Simulation summary

According to DFT-r2SCAN, CuI (copper(I) iodide) (F-43m) (under uniaxial tension along [100], all other stress components relaxed) (remark: on a k-mesh that may miss the band edges; past the first instability in r2SCAN) has a calculated bandgap under a tensile strain of 45% of 0.28 eV, a calculated bandgap under a tensile strain of 47.5% of 0.19 eV, a calculated bandgap under a tensile strain of 50% of 0.00 eV, a calculated bandgap under a tensile strain of 52.5% of 0.00 eV, a calculated bandgap under a tensile strain of 55% of 0.00 eV and a calculated bandgap under a tensile strain of 57.5% of 0.00 eV.